Computed values

With ωB97M-V//ωB97X-D3(BJ), we obtain for gaseous Ti(NH2) (name: amidotitanium) a Ti 4s share of the orbital emptied by vertical ionization of 82 %, a Ti 3d share of the orbital emptied by vertical ionization of 10 %, a share of the orbital emptied by vertical ionization that lies outside the free atoms' occupied shells of 7 % and a root-mean-square radius of the orbital emptied by vertical ionization of 2.0 Å. With ωB97M-V//ωB97X-D3(BJ), we obtain for gaseous TiBr (name: titanium monobromide) a Ti 4s share of the orbital emptied by vertical ionization of 71 %, a Ti 3d share of the orbital emptied by vertical ionization of 23 %, a share of the orbital emptied by vertical ionization that lies outside the free atoms' occupied shells of 6 % and a root-mean-square radius of the orbital emptied by vertical ionization of 1.8 Å.